First-principles data

According to RPBE//rev-vdW-DF2, the reaction Ir(hfac)(CO)2* → Ir(CO)2* + hfac* on Ir(111) precovered with 1.2 hfac per nm² (1.61 nm² cell, hfac: hexafluoroacetylacetonate) (remark: the barrier may be too high, as the path starts above the reactants' lowest state; DFT didn't follow the whole path) has an Ea from the adsorbed reactant of 2.85 eV and a transition-state energy relative to the gas-phase reactant of 2.36 eV.